Formula & Space group & Case & Theory & Result \\
\hline
RbAsCl$_3$F & P1, No. 1 & -4.5% biaxial strain in (001), no Poisson relaxation & DFT-PBEsol & mean distance to the nearest neighbour 2.303 Å \\
Al3PBi2 & P3m1 & on the lattice of Al3PSb2 & DFT-r2SCAN & mean distance to the nearest neighbour 2.512 Å; mean distance from the Bi site to its 4 nearest neighbours 2.643 Å \\
Rb2NaInI4 & P2/m & +1.5% biaxial strain in the (100) plane, other dimensions held & DFT-r2SCAN & mean distance to the nearest neighbour 3.487 Å; shortest distance from Rb to its first shell of neighbours 3.639 Å; longest distance from Rb to its first shell of neighbours 3.771 Å \\
TiTaGaC & P-3m1, No. 164 & +3% biaxial strain in (0001), no Poisson relaxation & DFT-r2SCAN & mean distance to the nearest neighbour 2.345 Å; shortest distance from Ta to its first shell of neighbours 2.198 Å; longest distance from Ta to its first shell of neighbours 2.198 Å \\
L10 NiFe & P4/mmm, No. 123 & +1.2% shear, axes [001] and [100] & DFT-r2SCAN & mean distance to the nearest neighbour 2.495 Å; shortest distance from Fe to its first shell of neighbours 2.495 Å; longest distance from Fe to its first shell of neighbours 2.516 Å \\
TaRh & Pmma, No. 51 & lattice parameters set to MoRh values & DFT-PBEsol & mean distance to the nearest neighbour 2.643 Å; mean distance from the Ta site to its 12 nearest neighbours 2.730 Å \\
In$_2$MnZnF$_6$ & Fm-3m, No. 225 & +2% biaxial strain in (110), no Poisson relaxation & DFT-HSE06 & mean distance to the nearest neighbour 2.277 Å; shortest distance from In to its first shell of neighbours 2.977 Å; longest distance from In to its first shell of neighbours 3.061 Å \\
MgHg$_3$Te$_4$ & Amm2, No. 38 & lattice parameters set to CdHg$_3$Te$_4$ values & DFT-r2SCAN & mean distance to the nearest neighbour 2.835 Å; mean distance from the Mg site to its 4 nearest neighbours 2.818 Å \\
MgSnAs$_2$ & Pna2$_1$, No. 33 & lattice parameters set to MgGeAs$_2$ values & DFT-HSE06 & mean distance to the nearest neighbour 2.516 Å; mean distance from the Sn site to its 4 nearest neighbours 2.536 Å \\
Sr$_2$Cu & I4/mmm, No. 139 & lattice parameters set to Sr$_2$Au values & DFT-r2SCAN & mean distance to the nearest neighbour 3.290 Å; mean distance from the Cu site to its 8 nearest neighbours 3.290 Å \\
Ba$_3$FeBi$_2$O$_9$ & P-3m1, No. 164 & +6.75% shear, axes [11-20] and [1-100] & DFT-r2SCAN & mean distance to the nearest neighbour 2.226 Å; shortest distance from Fe to its first shell of neighbours 1.945 Å; longest distance from Fe to its first shell of neighbours 2.096 Å \\
MgSnP$_2$O$_8$ & C2/m, No. 12 & -1.5% biaxial strain in (100), no Poisson relaxation & DFT-r2SCAN & mean distance to the nearest neighbour 1.603 Å; shortest distance from Mg to its first shell of neighbours 1.959 Å; longest distance from Mg to its first shell of neighbours 2.159 Å \\
Ba$_2$Sr$_2$P$_2$O & I4/mmm, No. 139 & +2% biaxial strain in (001), no Poisson relaxation & DFT-HSE06 & mean distance to the nearest neighbour 2.835 Å; shortest distance from Sr to its first shell of neighbours 2.481 Å; longest distance from Sr to its first shell of neighbours 2.481 Å \\
Y2AlN3 & P-3m1 & on the lattice of Sc2AlN3 & DFT-PBEsol & mean distance to the nearest neighbour 2.142 Å; mean distance from the Y site to its 6 nearest neighbours 2.242 Å \\
Ti$_3$Cr$_2$Si$_2$C$_7$ & R3m, No. 160 & lattice parameters set to Ti$_3$Mo$_2$Si$_2$C$_7$ values & DFT-r2SCAN & mean distance to the nearest neighbour 1.968 Å; mean distance from the Cr site to its 4 nearest neighbours 1.973 Å \\
rhombohedral Bi$_2$Te$_3$ & R-3m, No. 166 & [11-20] axis strained by +3%, remaining dimensions unchanged & r²SCAN+D3(BJ) & mean distance to the nearest neighbour 3.101 Å; shortest distance from Bi to its first shell of neighbours 3.061 Å; longest distance from Bi to its first shell of neighbours 3.281 Å \\